First-principles data

compound & space group & case & method & result \\
\hline
rock-salt ZrN & Fm-3m & - & RPBE & density of states within about 0.2 eV of the Fermi level 0.345 states/eV per atom; mean Fermi velocity 9.904 10⁵ m/s \\
NbTiS$_4$ & - & 2D form, lattice fixed to that of NbWS$_4$ & r2SCAN meta-GGA & density of states within about 0.2 eV of the Fermi level 0.195 states/eV per atom; spin polarisation near the Fermi level 88.59 %; largest spin moment on one atom 0.336 μB \\
Au$_2$PbP$_2$ & Cmcm & - & DFT (PBE) & density of states within about 0.2 eV of the Fermi level 0.333 states/eV per atom \\
ZrVS$_4$ & P$\bar{6}$m2 & biaxial ε$_∥$ = -0.5%, (0001) plane & r2SCAN meta-GGA & density of states within about 0.2 eV of the Fermi level 0.156 states/eV per atom; spin polarisation near the Fermi level 23.42 %; largest spin moment on one atom 1.020 μB \\
Pd2InAl3 & Fmm2 & -1% biaxial strain in the (100) plane & DFT (PBE) & density of states within about 0.2 eV of the Fermi level 0.401 states/eV per atom \\
C15 ZrV$_2$ & - & biaxial ε$_∥$ = +1.2%, (001) plane & DFT (PBEsol) & density of states within about 0.2 eV of the Fermi level 1.902 states/eV per atom; energy relative to the unstrained cell 1.604 meV/atom; mean in-plane stress, positive in tension 1.162 GPa \\
Al2O2Se & I4/mmm & - & DFT (PBEsol) & density of states within about 0.2 eV of the Fermi level 0.141 states/eV per atom \\
HfWSi4 & C2/m & - & DFT-LDA & density of states within about 0.2 eV of the Fermi level 0.276 states/eV per atom \\